Calculated properties

Compound  Symmetry  Case  expt.  Method  Result
PbCdTe2  P1  -  -  PBEsol  a-axis length 4.408 Å; lattice parameter b 7.604 Å; unit-cell parameter c 11.61 Å
IrPdGe  P4/nmm  substitutional indium impurity at the palladium site (In_{Pd}), substituted fraction x = 1/8  -  PBE  a-axis length 3.979 Å; unit-cell parameter c 6.211 Å; mean dopant–nearest-neighbour distance 2.555 Å; volumetric strain based on volume per atom 2.308 %
rock-salt PbTe  Fm-3m  Bi substituting for Te, 1 in 16  -  PBEsol  a-axis length 6.436 Å; mean distance between the dopant and its 6 nearest neighbours 3.198 Å; volumetric strain based on volume per atom -0.408 %
siderite (iron carbonate)  R-3c  -  a = 4.69, c = 15.42 Å (siderite, powder, natural mineral in iron ore, XRD Rietveld refinement), density = 3.9 g/cm³ (siderite, specific gravity)  PBEsol  a-axis length 4.679 Å; unit-cell parameter c 14.87 Å; ρ_calc 4.093 g/cm³; average nearest-neighbor distance 1.459 Å; average distance from Fe to its 6 nearest neighbors 2.110 Å
ordered Sc0.375Ga0.25Al0.375N  Pm  -  -  r2SCAN  a-axis length 5.790 Å; lattice parameter b 3.277 Å; unit-cell parameter c 10.15 Å; ρ_calc 4.027 g/cm³; average nearest-neighbor distance 1.934 Å; angle β between the conventional lattice vectors a and c 90.12 degrees
SnSi2N4  P2_1/m  -  -  r2SCAN  a-axis length 7.962 Å; lattice parameter b 3.054 Å; unit-cell parameter c 8.095 Å; ρ_calc 4.457 g/cm³; average nearest-neighbor distance 1.767 Å; angle β between the conventional lattice vectors a and c 119.0 degrees
ordered Ge0.9Si0.1  Cm  -  -  r2SCAN  a-axis length 6.919 Å; lattice parameter b 3.994 Å; unit-cell parameter c 16.46 Å
CdMnSe2  R3m  -  -  PBE  a-axis length 4.294 Å; unit-cell parameter c 20.85 Å; ρ_calc 4.869 g/cm³; average nearest-neighbor distance 2.581 Å; separation of the closest pair of atoms 2.533 Å
AlP  -  (110) film, about 10 Å thick  -  PBEsol  a-axis length 3.867 Å; lattice parameter b 5.469 Å; average nearest-neighbor distance 2.345 Å; vertical height h between the lowest and highest atoms 8.121 Å
EuGeN2  P3m1  -  -  PBEsol  a-axis length 3.472 Å; unit-cell parameter c 5.885 Å; ρ_calc 6.827 g/cm³; average nearest-neighbor distance 1.988 Å; separation of the closest pair of atoms 1.809 Å
bcc tantalum  -  substitutional manganese atom (Mn_{Ta}), 3.12% Mn doping  -  PBE  a-axis length 3.303 Å; mean distance between the dopant and its 8 nearest neighbours 2.767 Å; volumetric strain based on volume per atom -1.152 %
Sr2MgReO6  Fm-3m  substitutional nitrogen impurity at the oxygen site (N_{O}), substituted fraction x = 1/24  -  PBE  a-axis length 7.966 Å; mean distance between the dopant and its 2 nearest neighbours 1.948 Å; volumetric strain based on volume per atom 0.331 %
hawleyite (cadmium sulfide)  -  -  a = 5.835 Å (zincblende), density = 4.82 g/cm³ (cubic)  PBE  a-axis length 5.916 Å; ρ_calc 4.635 g/cm³; average nearest-neighbor distance 2.562 Å; separation of the closest pair of atoms 2.562 Å
WGeSi  Amm2  substitutional manganese impurity at the tungsten site (Mn_{W}) (site 2 of 3), 8.33% Mn doping  -  PBE  a-axis length 9.281 Å; lattice parameter b 4.638 Å; unit-cell parameter c 8.058 Å; mean distance between the dopant and its 10 nearest neighbours 2.650 Å; volumetric strain based on volume per atom -0.759 %
B2 iron rhodium  -  -  a = 2.998 Å (cP2)  PBEsol  a-axis length 2.964 Å; ρ_calc 10.12 g/cm³; average nearest-neighbor distance 2.567 Å; average distance from Fe to its 8 nearest neighbors 2.567 Å
TaGe2  P3212  -  -  PBEsol  a-axis length 4.943 Å; unit-cell parameter c 6.743 Å
ordered ZnS0.5Se0.5  P-4m2  substitutional aluminum impurity at the zinc site (Al_{Zn}), doped with 25% aluminum and biaxially strained by +0.5% in the (001) plane  -  PBE  a-axis length 3.974 Å; unit-cell parameter c 5.712 Å; mean distance between the dopant and its 4 nearest neighbours 2.391 Å; volumetric strain based on volume per atom 2.799 %
sodium ferrite (NaFeO2)  C2/m  substitutional lead impurity at the sodium site (Pb_{Na}), substituted fraction x = 1/8  -  PBE  a-axis length 5.407 Å; lattice parameter b 3.047 Å; unit-cell parameter c 5.738 Å; mean distance between the dopant and its 6 nearest neighbours 2.459 Å; volumetric strain based on volume per atom 3.307 %
InAlPAs  P3m1  Si substituting for As, 1 in 9  -  PBE  a-axis length 4.089 Å; unit-cell parameter c 6.831 Å; mean distance between the dopant and its 4 nearest neighbours 2.512 Å; volumetric strain based on volume per atom -0.351 %
Ti2NbCo9  Cmmm  substitutional nickel impurity at the cobalt site (Ni_{Co}) (site 3 of 4), 5.56% Ni doping  -  r2SCAN  a-axis length 5.048 Å; lattice parameter b 15.14 Å; unit-cell parameter c 3.552 Å; mean distance between the dopant and its 12 nearest neighbours 2.525 Å; volumetric strain based on volume per atom 0.149 %
ordered In0.5Ga0.5As0.5Sb0.5  P3m1  -  -  LDA  a-axis length 4.245 Å; unit-cell parameter c 7.076 Å; ρ_calc 5.734 g/cm³; average nearest-neighbor distance 2.581 Å; separation of the closest pair of atoms 2.547 Å
Ga3SbAs2  P3m1  -  -  PBE  a-axis length 4.188 Å; unit-cell parameter c 10.26 Å
ordered Ge0.75Si0.25O2  P2  substitutional antimony impurity at the germanium site (Sb_{Ge}) (site 1 of 3), substituted fraction x = 1/6  -  r2SCAN  a-axis length 4.359 Å; lattice parameter b 5.319 Å; unit-cell parameter c 4.806 Å; mean distance between the dopant and its 6 nearest neighbours 2.058 Å; volumetric strain based on volume per atom 5.735 %
Ru3IrO8  Cmmm  substitutional bismuth impurity at the ruthenium site (Bi_{Ru}) (site 2 of 2), substituted fraction x = 1/6  -  PBE  a-axis length 6.479 Å; lattice parameter b 6.536 Å; unit-cell parameter c 6.395 Å; mean distance between the dopant and its 6 nearest neighbours 2.185 Å; volumetric strain based on volume per atom 5.233 %
HfSiN2O  P21  Bi substituting for Si, 1 in 6  -  r2SCAN  a-axis length 5.904 Å; lattice parameter b 5.305 Å; unit-cell parameter c 5.933 Å; mean distance between the dopant and its 4 nearest neighbours 2.177 Å; volumetric strain based on volume per atom 4.658 %
TaWSi4  Cmmm  substitutional vanadium impurity at the tantalum site, substituted fraction x = 1/6  -  PBEsol  a-axis length 4.553 Å; lattice parameter b 7.943 Å; unit-cell parameter c 4.549 Å; mean distance between the dopant and its 10 nearest neighbours 2.587 Å; volumetric strain based on volume per atom -1.030 %
β-NbNO  -  substitutional carbon impurity at the nitrogen site (C_{N}), 25% C doping  -  PBEsol  a-axis length 4.978 Å; lattice parameter b 5.095 Å; unit-cell parameter c 5.111 Å; mean distance between the dopant and its 4 nearest neighbours 2.145 Å; volumetric strain based on volume per atom 1.101 %
ordered InSe0.5S0.5  Pmn2_1  -  -  PBEsol  a-axis length 4.038 Å; lattice parameter b 10.88 Å; unit-cell parameter c 4.438 Å; ρ_calc 5.803 g/cm³; average nearest-neighbor distance 2.581 Å; separation of the closest pair of atoms 2.514 Å
MgSnO2  Cm  substitutional nitrogen impurity at the oxygen site (N_{O}) (site 5 of 6), substituted fraction x = 1/16  -  r²SCAN+D3(BJ)  a-axis length 11.75 Å; lattice parameter b 7.938 Å; unit-cell parameter c 5.777 Å; mean distance between the dopant and its 4 nearest neighbours 2.155 Å; volumetric strain based on volume per atom -0.872 %
magnesium bromide (MgBr2)  -  free-standing 2D crystal  -  LDA  a-axis length 3.757 Å; average nearest-neighbor distance 2.635 Å; vertical height h between the lowest and highest atoms 2.993 Å; average distance from Br to its 3 nearest neighbors 2.635 Å
SnGeSTe  Cm  -  -  PBE  a-axis length 7.569 Å; lattice parameter b 4.174 Å; unit-cell parameter c 7.187 Å; ρ_calc 5.397 g/cm³; average nearest-neighbor distance 2.676 Å; angle β between the conventional lattice vectors a and c 107.9 degrees
hexagonal diamond Sn  P63/mmc  As substituting for Sn, 2.78% As  -  LDA  a-axis length 4.549 Å; unit-cell parameter c 7.461 Å; mean distance between the dopant and its 4 nearest neighbours 2.712 Å; volumetric strain based on volume per atom -0.912 %